Compound	System	Theory	Remark	Energy difference from the polar Pca2_1 phase, E − E(Pca2_1) [meV per formula unit]
antipolar orthorhombic (Pbca) ZrO2 with Al on 6.25% of the cation sites and Ta on 6.25% of the cation sites	stress-free, one quasi-random Zr28Al2Ta2O64 cell	HSE06 on r2SCAN+rVV10 geometries	not checked against measurements	17.8